First-principles data

According to rev-vdW-DF2, the reaction MoCp(CO)2* → Mo(CO)2* + (Cp)* on Mo(111) (remark: DFT didn't follow the whole path) has a Mo-C bond length in the transition state (breaking bond) of 2.29 Å, a rigid-slab imaginary frequency at the first-order saddle point, given as a positive number of 46 cm-1, a net Bader charge of the adsorbate at the transition state of -2.04 e and a ΔZPE‡ (forward) of 0.06 eV.